Calculated properties

With detailed balance with unit sticking on r2SCAN+rVV10//rev-vdW-DF2, we obtain for atomic iodine adsorbed on Si-terminated NiSi$_{2}$(111) (remark: the same calculation in rev-vdW-DF2 missed its lab check on binding energies) a log10 of the desorption rate constant in s⁻¹ (200 °C) of -13.2, a log10 of the desorption rate constant in s⁻¹ (300 °C) of -8.5 and a log10 of the desorption rate constant in s⁻¹ (400 °C) of -5.2. Calculations on SiH$_{3}$I adsorbed on the Si-terminated (112) surface of tetragonal WSi$_{2}$ with detailed balance with unit sticking on optB88-vdW//rev-vdW-DF2 (remark: the same calculation in rev-vdW-DF2 missed its lab check on binding energies) yield a log10 of the desorption rate constant in s⁻¹ (200 °C) of 10.3, a log10 of the desorption rate constant in s⁻¹ (300 °C) of 11.1 and a log10 of the desorption rate constant in s⁻¹ (400 °C) of 11.7. With detailed balance with unit sticking on rev-vdW-DF2, we obtain for SiO adsorbed on Al-terminated γ-TiAl(110) (remark: this method missed its lab check on binding energies; some starts fell apart, so it may be short-lived) a log10 of the desorption rate constant in s⁻¹ (200 °C) of -15.1, a log10 of the desorption rate constant in s⁻¹ (300 °C) of -9.6 and a log10 of the desorption rate constant in s⁻¹ (400 °C) of -5.7. With detailed balance with unit sticking on optB88-vdW//rev-vdW-DF2, we obtain for SiCl$_{2}$I$_{2}$ adsorbed on the (131) surface of C54-phase TiSi$_{2}$ with mixed Si/Ti termination (lattice parameters a < b < c) (remark: the same calculation in rev-vdW-DF2 missed its lab check on binding energies; an adsorbate has partly split; some starts fell apart, so it may be short-lived) a log10 of the desorption rate constant in s⁻¹ (200 °C) of -10.6, a log10 of the desorption rate constant in s⁻¹ (300 °C) of -5.9 and a log10 of the desorption rate constant in s⁻¹ (400 °C) of -2.6. With detailed balance with unit sticking on r2SCAN+rVV10//rev-vdW-DF2, we obtain for CH$_{3}$OH adsorbed on Si-terminated MnP-type RhSi(011) (axes b < a < c) (remark: the same calculation in rev-vdW-DF2 missed its lab check on binding energies) a log10 of the desorption rate constant in s⁻¹ (200 °C) of 5.9, a log10 of the desorption rate constant in s⁻¹ (300 °C) of 7.6 and a log10 of the desorption rate constant in s⁻¹ (400 °C) of 8.8. With detailed balance with unit sticking on optB88-vdW//rev-vdW-DF2, we obtain for EtCpH/Rh(211) (EtCpH: 1-ethylcyclopentadiene) (remark: the same calculation in rev-vdW-DF2 missed its lab check on binding energies) a log10 of the desorption rate constant in s⁻¹ (200 °C) of -12.2, a log10 of the desorption rate constant in s⁻¹ (300 °C) of -6.8 and a log10 of the desorption rate constant in s⁻¹ (400 °C) of -3.1. Calculations on adsorbed AlH(CH$_{3}$)$_{2}$ on Al-terminated RuAl(100) with detailed balance with unit sticking on optB88-vdW//rev-vdW-DF2 (remark: the same calculation in rev-vdW-DF2 missed its lab check on binding energies) yield a log10 of the desorption rate constant in s⁻¹ (200 °C) of -1.6, a log10 of the desorption rate constant in s⁻¹ (300 °C) of 1.9 and a log10 of the desorption rate constant in s⁻¹ (400 °C) of 4.3. With detailed balance with unit sticking on r2SCAN+rVV10//rev-vdW-DF2, we obtain for cyclo[CH$_{2}$CH$_{2}$CH$_{2}$CH$_{2}$CH$_{2}$CH$_{2}$CHCH]/IrSi(011), Si-terminated (axes b < a < c) (remark: the same calculation in rev-vdW-DF2 missed its lab check on binding energies) a log10 of the desorption rate constant in s⁻¹ (200 °C) of 0.7, a log10 of the desorption rate constant in s⁻¹ (300 °C) of 3.8 and a log10 of the desorption rate constant in s⁻¹ (400 °C) of 5.9. With detailed balance with unit sticking on r2SCAN+rVV10//rev-vdW-DF2, we obtain for CH2CCHCCH adsorbed on Mo(110) (remark: the same calculation in rev-vdW-DF2 missed its lab check on binding energies) a log10 of the desorption rate constant in s⁻¹ (200 °C) of -49.4, a log10 of the desorption rate constant in s⁻¹ (300 °C) of -37.3 and a log10 of the desorption rate constant in s⁻¹ (400 °C) of -28.8. With detailed balance with unit sticking on RPBE//rev-vdW-DF2, we obtain for adsorbed AlClI$_{2}$ on Al-terminated Al$_{3}$Ti(110) (remark: the same calculation in rev-vdW-DF2 missed its lab check on binding energies; some starts fell apart, so it may be short-lived) a log10 of the desorption rate constant in s⁻¹ (200 °C) of 4.1, a log10 of the desorption rate constant in s⁻¹ (300 °C) of 6.4 and a log10 of the desorption rate constant in s⁻¹ (400 °C) of 8.0. Calculations on Si/Ti-terminated Ti$_{5}$Si$_{3}$(0001) with adsorbed SiCl$_{3}$OCH(CH$_{3}$)$_{2}$ with detailed balance with unit sticking on RPBE//rev-vdW-DF2 (remark: the same calculation in rev-vdW-DF2 missed its lab check on binding energies; its magnetic state may differ from rev-vdW-DF2's; the program warned about an electronic state; some starts fell apart, so it may be short-lived) yield a log10 of the desorption rate constant in s⁻¹ (200 °C) of 10.1, a log10 of the desorption rate constant in s⁻¹ (300 °C) of 11.4 and a log10 of the desorption rate constant in s⁻¹ (400 °C) of 12.3. Calculations on Ru(dmpd)2 adsorbed on Ru(10-15) (dmpd: 2,4-dimethylpentadienyl) with detailed balance with unit sticking on rev-vdW-DF2 (remark: this method missed its lab check on binding energies; some starts fell apart, so it may be short-lived) yield a log10 of the desorption rate constant in s⁻¹ (200 °C) of -33.5, a log10 of the desorption rate constant in s⁻¹ (300 °C) of -24.5 and a log10 of the desorption rate constant in s⁻¹ (400 °C) of -18.2. Calculations on Si-terminated CoSi$_{2}$(111) slab with adsorbed cyclo[CH(SiH$_{3}$)CHCHCHCH] with detailed balance with unit sticking on r2SCAN+rVV10//rev-vdW-DF2 (remark: the same calculation in rev-vdW-DF2 missed its lab check on binding energies) yield a log10 of the desorption rate constant in s⁻¹ (200 °C) of 8.6, a log10 of the desorption rate constant in s⁻¹ (300 °C) of 10.2 and a log10 of the desorption rate constant in s⁻¹ (400 °C) of 11.3. With detailed balance with unit sticking on rev-vdW-DF2, we obtain for adsorbed AlHBr$_{2}$ on Al-terminated Al$_{3}$Ta(110) (remark: this method missed its lab check on binding energies) a log10 of the desorption rate constant in s⁻¹ (200 °C) of -6.9, a log10 of the desorption rate constant in s⁻¹ (300 °C) of -2.7 and a log10 of the desorption rate constant in s⁻¹ (400 °C) of 0.2. With detailed balance with unit sticking on r2SCAN+rVV10//rev-vdW-DF2, we obtain for N2O adsorbed on Ir(111) (remark: the same calculation in rev-vdW-DF2 missed its lab check on binding energies) a log10 of the desorption rate constant in s⁻¹ (200 °C) of 8.5, a log10 of the desorption rate constant in s⁻¹ (300 °C) of 9.8 and a log10 of the desorption rate constant in s⁻¹ (400 °C) of 10.7. Calculations on Al/Ni-terminated NiAl(110) with adsorbed CH$_{3}$C(CH$_{2}$)NH$_{2}$ with detailed balance with unit sticking on rev-vdW-DF2 (remark: this method missed its lab check on binding energies) yield a log10 of the desorption rate constant in s⁻¹ (200 °C) of 7.9, a log10 of the desorption rate constant in s⁻¹ (300 °C) of 9.4 and a log10 of the desorption rate constant in s⁻¹ (400 °C) of 10.4.